optB88-vdW on rev-vdW-DF2 geometries predicts that an ordered monolayer of the thiol C8H18S (R-SH → RS* + ½ H2, R = octyl) on bare WC(0001), ending in W (3.9 molecules per nm², 2 per cell) (remark: this kind of calculation missed its lab check; such changes were mostly too negative; noisy by about 0.05 eV) has a work function shift ΔΦ on coating of -2.14 eV.

rev-vdW-DF2 predicts that an ordered monolayer of the phosphonic acid C6H2F5O3P (R-PO(OH)2 → RPO3H* + H*, R = pentafluorophenyl, H* on a surface anion) on uncoated rutile-phase SnO2(110) (1.86 molecules per nm², 2 per cell) (remark: this kind of calculation missed its lab check; sensitive to the slab's thickness; such changes were mostly too negative; protons moved, so the layer isn't quite the equation's product) has a coating-induced work function change Δφ from the vacuum level shift under flat-band conditions of -0.04 eV.

BEEF-vdW on rev-vdW-DF2 geometries predicts that an ordered monolayer of the alcohol C18H38O (R-OH → RO* + ½ H2, R = octadecyl) on bare Co(0001) (3.81 molecules per nm², 1 per cell) (remark: this kind of calculation missed its lab check; such changes were mostly too negative) has a work function shift ΔΦ on coating of -1.71 eV.

BEEF-vdW on rev-vdW-DF2 geometries gives an ordered monolayer of the thiol C2H6S (R-SH → RS* + ½ H2, R = ethyl) on clean (110) facet of NiAl (3.46 molecules per nm², 2 per cell) (remark: this kind of calculation missed its lab check; such changes were mostly too negative) a work function shift ΔΦ on coating of -1.45 eV.

BEEF-vdW on rev-vdW-DF2 geometries predicts that an ordered monolayer of the thiol C12H10S (R-SH → RS* + H*, R = biphenyl-4-yl, H* on a surface anion) on uncoated rutile-phase TiO2(110) (5.23 molecules per nm², 2 per cell) (remark: this kind of calculation missed its lab check; sensitive to the slab's thickness; such changes were mostly too negative; not every molecule is bonded to the surface; protons moved, so the layer isn't quite the equation's product; may be far off, as the layer closes the slab's gap) has a coating-induced work function change Δφ from the vacuum level shift under flat-band conditions of -0.79 eV.

BEEF-vdW on rev-vdW-DF2 geometries predicts that an ordered monolayer of C6H6O (R-OH → RO* + H*, R = phenyl, H* on a surface anion) on uncoated rutile-phase GeO2(110) (2.8 molecules per nm², 1 per cell) (remark: this kind of calculation missed its lab check; sensitive to the slab's thickness; such changes were mostly too negative) has a coating-induced work function change Δφ from the vacuum level shift under flat-band conditions of -1.11 eV.

rev-vdW-DF2 gives an ordered monolayer of the phosphonic acid C2H7O3P (R-PO(OH)2 → RPO3H* + ½ H2, R = ethyl) on bare Rh(111) (4.6 molecules per nm², 2 per cell) (remark: this kind of calculation missed its lab check; such changes were mostly too negative) a work function shift ΔΦ on coating of -2.41 eV.

rev-vdW-DF2 gives an ordered monolayer of the alkene C20H40 (Ge-H* + R-CH=CH2 → Ge-CH2CH2R*, R = octadecyl) on Ge(111):H (1 H per topmost Ge) (3.61 molecules per nm², 1 per cell) (remark: this kind of calculation missed its lab check; such changes were mostly too negative) a coating-induced work function change Δφ from the vacuum level shift under flat-band conditions of -0.70 eV.

optB88-vdW on rev-vdW-DF2 geometries gives an ordered monolayer of the sulfonic acid C6H6O3S (R-SO3H → RSO3* + ½ H2, R = phenyl) on pristine (110) facet of Ta (3.72 molecules per nm², 2 per cell) (remark: this kind of calculation missed its lab check; such changes were mostly too negative; noisy by about 0.05 eV; a ring has leant over, and binds through its carbons) a work function shift ΔΦ on coating of -0.03 eV.

BEEF-vdW on rev-vdW-DF2 geometries predicts that an ordered monolayer of the thiol C12H26S (R-SH → RS* + ½ H2, R = dodecyl) on pristine (0001) facet of Ti (3.85 molecules per nm², 2 per cell) (remark: this kind of calculation missed its lab check; r2SCAN+rVV10's magnetism here may be an artefact; such changes were mostly too negative; without spin, though the layer may be magnetic) has a work function shift ΔΦ on coating of -1.64 eV.

rev-vdW-DF2 predicts that an ordered monolayer of the alcohol C10H5F17O (R-OH → RO* + H*, R = 1H,1H,2H,2H-perfluorodecyl, H* on a surface anion) on clean (100) facet of MgO (2.84 molecules per nm², 1 per cell) (remark: this kind of calculation missed its lab check; such changes were mostly too negative; protons moved, so the layer isn't quite the equation's product) has a coating-induced work function change Δφ from the vacuum level shift under flat-band conditions of 0.10 eV.

optB88-vdW on rev-vdW-DF2 geometries predicts that an ordered monolayer of the carboxylic acid C12H25NO2 (R-COOH → RCOO* + ½ H2, R = 11-aminoundecyl) on bare Au(111) (5.49 molecules per nm², 2 per cell) (remark: this kind of calculation missed its lab check; such changes were mostly too negative; noisy by about 0.05 eV; without the herringbone reconstruction) has a work function shift ΔΦ on coating of -1.45 eV.

r2SCAN+rVV10 on rev-vdW-DF2 geometries gives an ordered monolayer of the carboxylic acid C11H5F17O2 (R-COOH → RCOO* + ½ H2, R = 1H,1H,2H,2H-perfluorodecyl) on Ta-terminated (0001) face of θ-TaN (3.84 molecules per nm², 2 per cell) (remark: this kind of calculation missed its lab check; such changes were mostly too negative; a carboxylate has bent over, and binds through its carbon too) a work function shift ΔΦ on coating of -0.75 eV.

BEEF-vdW on rev-vdW-DF2 geometries gives an ordered monolayer of the carboxylic acid C13H26O2 (R-COOH → RCOO* + ½ H2, R = dodecyl) on clean (100) facet of ZrN (3.18 molecules per nm², 1 per cell) (remark: this kind of calculation missed its lab check; such changes were mostly too negative) a work function shift ΔΦ on coating of 0.15 eV.

r2SCAN+rVV10 on rev-vdW-DF2 geometries predicts that an ordered monolayer of the thiol C10H5F17S (R-SH → RS* + ½ H2, R = 1H,1H,2H,2H-perfluorodecyl) on bare CoSi2(111), ending in a Si-Co-Si trilayer (2.34 molecules per nm², 2 per cell) (remark: this kind of calculation missed its lab check; such changes were mostly too negative) has a work function shift ΔΦ on coating of -0.42 eV.

optB88-vdW on rev-vdW-DF2 geometries predicts that an ordered monolayer of the thiol C10H5F17S (R-SH → RS* + ½ H2, R = 1H,1H,2H,2H-perfluorodecyl) on clean (100) facet of TiC (3.57 molecules per nm², 2 per cell) (remark: this kind of calculation missed its lab check; such changes were mostly too negative; noisy by about 0.05 eV) has a work function shift ΔΦ on coating of -0.10 eV.